[r2SCAN] bcc W(110)/Ta-terminated rocksalt TaN(111)/bcc W(110) heterostructure with a TaN thickness of 3 atomic planes, films in order from the bottom, supercell of 6/5/6 surface cells, strained ≤ 1.3% to match, close-packed rows of each film at 19° then 19° to those of the film below (remark: an idealized interface): σ_Bader(W, bottom) = -2.6 e/nm², net sheet charge density of the TaN (Bader partitioning) = 5.1 e/nm², net charge per unit area of the top W from Bader analysis = -2.6 e/nm²